With r²SCAN, we obtain for the $\mathrm{As_{Sn}}$ defect (next to 2 Ge and 2 Si) in ordered Sn$_{0.25}$Ge$_{0.625}$Si$_{0.125}$ in Pm (As doping level: 12.5%) an a-axis length of 6.821 Å, a b of 4.117 Å, a length of lattice vector c of 7.143 Å, a doped-site bond distance d$_{avg}$, averaged over the 4 nearest neighbours of 2.532 Å and a relative variation of the volume per atom of -0.912 %.
Calculations on the (101) facet of Y$_4$ScCu$_5$ in P4/mmm (13.3 Å slab) with HSE12s (remark: doubtful: it includes the strain energy of another functional's geometry) yield a surface energy per unit area of 1.4 J m⁻².
Calculations on Yb$_2$H$_2$BrCl in P4mm with RS-DDH (remark: 4f levels left out) yield a computed band gap of 5.7 eV.
Calculations on In$_5$GaAl$_2$N$_2$P$_6$ in Cm with PET-OMAD-S (machine-learned potential) yield a formation energy from the elements of -0.2 eV atom⁻¹.